DFT results

Formula & Case & Functional & Remark & Barrier for 10 Å migration out of its deepest site [eV] \\
\hline
an extra Ag atom in amorphous GeSe & charge +1, mean over cells & DFT-r2SCAN & not checked against measurements; a learned potential made the glass & 0.55 \\
interstitial Zn atom in hydrogenated amorphous silicon containing 10 at.% hydrogen & charge 0, mean over cells & HSE06 on r2SCAN geometries & not checked against measurements; a learned potential made the glass; a saddle is unconfirmed; a lower path may be missing; may be too low, as a lower state was found & 2.02 \\
Sn atom inserted into amorphous ZrO2 & charge +4, mean over cells & DFT-r2SCAN & not checked against measurements; a learned potential made the glass; a saddle is unconfirmed; a lower path may be missing & 4.64 \\
single Ni impurity atom in densified SiO2 glass & charge 0, mean over cells & DD-PBE0 on r2SCAN geometries & not checked against measurements; the glass is a bond-switching model; an electronic state is unsure & 2.18 \\
Ta atom inserted into amorphous InGaZnO4 & charge +5, mean over cells & DD-PBE0 on r2SCAN geometries & not checked against measurements; a learned potential made the glass; a saddle is unconfirmed; a lower path may be missing & 5.98 \\
an extra Ti atom in porous organosilicate glass (SiCOH) with two methyl groups to three Si & charge 0, mean over cells & DD-PBE0 on r2SCAN geometries & not checked against measurements; the glass is a bond-switching model; a lower path may be missing; a saddle is unconfirmed & 3.17 \\
La atom inserted into amorphous HfO2 & charge +3, mean over cells & HSE06 on r2SCAN geometries & not checked against measurements; a learned potential made the glass; a lower path may be missing & 5.95 \\
extra In atom in amorphous SiOₓ with x = 1.75 & charge +1, mean over cells & PBEsol on r2SCAN geometries & not checked against measurements; the glass is a bond-switching model & 0.95 \\
one excess Ru atom in hydrogenated a-SiCN at 39 at.% H & charge 0, mean over cells & DFT-r2SCAN & not checked against measurements; the glass is a bond-switching model; a lower path may be missing & 2.75 \\
extra Ag atom in amorphous SiOₓ with x = 1.5 & charge +1, mean over cells & HSE06 on r2SCAN geometries & not checked against measurements; the glass is a bond-switching model & 0.33 \\
Ni atom inserted into amorphous SrTiO3 & charge 0, mean over cells & HSE06 on r2SCAN geometries & not checked against measurements; a learned potential made the glass; an electronic state is unsure & 1.78 \\
isolated Ge atom dissolved interstitially in a-C:H (H atomic fraction 36%) & charge 0, mean over cells & HSE06 on r2SCAN geometries & not checked against measurements; the glass is a bond-switching model; an electronic state is unsure; charge or spin leaves the guest in some cells; a lower path may be missing; the glass settles at the lowest site, which raises the barrier & 2.79 \\
extra Co atom in organosilicate glass (SiCOH) with one methyl group to three Si & charge 0, mean over cells & PBEsol on r2SCAN geometries & not checked against measurements; the glass is a bond-switching model; an electronic state is unsure & 0.99 \\